First-principles data

| compound | symmetry | method | cohesive energy in the random-phase approximation [eV per atom] |
|---|---|---|---|
| C54 TiSi2 | Fddd | the RPA on formation and cohesion (on r2SCAN's orbitals) | 4.97 |
| tetragonal Bi2SnPd6 | No. 107 | the RPA on formation and cohesion (on r2SCAN's orbitals) | 3.72 |